First-principles data

- HfTiZrNbO8 (No. 3): WC D(E) averaged from about 0.4 eV below to about 0.4 eV above E_F 0.328 states/eV per atom, spin polarization near the Fermi level 54.80 %, maximum local spin moment 0.390 μ_B
- Mg5In (P-62m): LAK D(E) averaged from about 0.4 eV below to about 0.4 eV above E_F 0.360 states/eV per atom
- TiTaSi4 (P21/m), neutral Ti vacancy, 24-atom cell: r²SCAN D(E) averaged from about 0.4 eV below to about 0.4 eV above E_F 0.277 states/eV per atom
- A15 Ti3Ir, point defect Pt_Ir, on 1 of 8 sublattice sites: DFT-LDA D(E) averaged from about 0.4 eV below to about 0.4 eV above E_F 1.315 states/eV per atom
- Sn2Si3C4Ge (No. 156), point defect N_C (next to 3 Si and 1 Sn), on 1 of 16 sublattice sites: r²SCAN D(E) averaged from about 0.4 eV below to about 0.4 eV above E_F 0.106 states/eV per atom
- A15 Zr3Sn (No. 223), point defect W_Zr, on 1 of 24 sublattice sites: TPSS D(E) averaged from about 0.4 eV below to about 0.4 eV above E_F 1.244 states/eV per atom
- In4AsN3 (No. 221): GGA-PBEsol (remark: doubtful) D(E) averaged from about 0.4 eV below to about 0.4 eV above E_F 0.237 states/eV per atom
- Hf2ZrNbO8 (No. 38): GGA-PBE (remark: doubtful) D(E) averaged from about 0.4 eV below to about 0.4 eV above E_F 0.303 states/eV per atom
- Nb2CuAl (No. 47), +1% biaxial strain in the (001) plane, {100} in the parent tetragonal cell: GGA-PBEsol D(E) averaged from about 0.4 eV below to about 0.4 eV above E_F 0.640 states/eV per atom
- Ta2Nb2CuAgAl10 (No. 139), neutral point defect Va_Nb, 32-atom supercell: GGA-PBE D(E) averaged from about 0.4 eV below to about 0.4 eV above E_F 0.417 states/eV per atom
- rock-salt TiC (Fm-3m), Hf substituting for Ti, 1 in 16: GGA-PBE D(E) averaged from about 0.4 eV below to about 0.4 eV above E_F 0.158 states/eV per atom
- Ti2Ni2Cu2Al9 (P3m1), Co substituting for Ni (next to 8 Al and 3 Ti), 16.7% Co: GGA-PBEsol D(E) averaged from about 0.4 eV below to about 0.4 eV above E_F 0.466 states/eV per atom
- ε-Cu3Sn (No. 59): GGA-PBEsol D(E) averaged from about 0.4 eV below to about 0.4 eV above E_F 0.258 states/eV per atom
- Ta2W2S5Se3 (No. 8), neutral point defect Va_Se (site 3 of 3), 24-atom supercell: optB88-vdW D(E) averaged from about 0.4 eV below to about 0.4 eV above E_F 0.387 states/eV per atom
- MoNbS4, 2D sheet: GGA-PBE (remark: doubtful) D(E) averaged from about 0.4 eV below to about 0.4 eV above E_F 0.456 states/eV per atom
- Zr2N (No. 136), point defect O_N, on 1 of 8 sublattice sites: GGA-PBEsol D(E) averaged from about 0.4 eV below to about 0.4 eV above E_F 0.502 states/eV per atom